First-principles data

Formula  Case  Theory  Remark  Result
a free-standing (001) film of 2 cation layers cut from polar orthorhombic (Pca21) ZrO2  polar axis c, bare, faces named by its polarization as cut  r²SCAN+rVV10  not checked against measurements; the film left that phase as it relaxed, and what it became depends on the search  excess stress per face along the cell's 5.06 Å edge (positive if tensile) 0.77 N/m; excess stress per face perpendicular to the cell's 5.06 Å edge (positive if tensile) 1.60 N/m; magnitude of the shear excess stress per face along the cell's 5.06 Å edge 4.68 N/m
cubic BAs  Al dopant on a B site (Al_B), neutral charge state  PBEsol (partly with r²SCAN force constants) + T-matrix and Boltzmann transport  the same calculation in r2SCAN missed its lab check  threshold defect concentration (lowering the lattice thermal conductivity at 300 K by 10%) 7e+17 cm⁻³; threshold defect concentration (lowering the lattice thermal conductivity at 300 K by 50%) 8.2e+18 cm⁻³
reorganized amorphous Si3N4 surface with NH2 and NH terminations after HF adsorption to a coverage of 5.2 nm⁻²  A = 1.16 nm² per surface cell  r²SCAN+rVV10  a rebuilt layer, which a real surface needn't reach; one patch of a glass that a learned potential made  mean Bader charge before the modification (surface N bonded to 1 H of the added atoms) -2.39 e; mean Bader charge after the modification (surface N bonded to 1 H of the added atoms) -2.01 e; mean length of the intact back bonds to Si before the modification (surface N bonded to 1 H of the added atoms) 1.750 Å; mean length of the intact back bonds to Si after the modification (surface N bonded to 1 H of the added atoms) 1.715 Å
aqueous conversion of [Co(C5H5N)(H2O)5]²⁺ (octahedral, quartet, ligand bound by 1 ring N) to [Co(C5H5N)(H2O)4]²⁺ (trigonal bipyramidal, quartet, ligand bound by 1 ring N)  balanced by liquid water; ligand, in any protonation state: pyridine  ωB97M-V/SMD//B3LYP-D4 with no outer waters  not checked against measurements  standard Gibbs energy change at 25 °C 21.0 kJ/mol